transition-state theory on RPBE//r2SCAN+rVV10 run on α-cristobalite SiO2(101) surface with 4.9 single silanol groups/nm², reaction O-Ti(OEt)3* + H2O → O-Ti(OH)(OEt)2* + EtOH (co-reactant's ligand exchange; following O-H* + Ti(OEt)4 → O-Ti(OEt)3* + EtOH; the grafted Ti is bonded to one O of the surface), periodic cell with a 1.63 nm² cross section (remark: r2SCAN+rVV10 missed its lab check on barriers) finished: log10 of the number of barrier crossings per second per free site from the gas at 1 Torr and 100 °C = -1.2, log10 of the number of barrier crossings per second per free site from the gas at 1 Torr and 200 °C = -0.7, log10 of the number of barrier crossings per second per free site from the gas at 1 Torr and 300 °C = -0.3, log10 of the number of barrier crossings per second per free site from the gas at 1 Torr and 400 °C = 0.0, log_10 k(100 °C) for barrier crossing by the adsorbed reactant (k in s⁻¹) = 7.2, log_10 k(200 °C) for barrier crossing by the adsorbed reactant (k in s⁻¹) = 8.3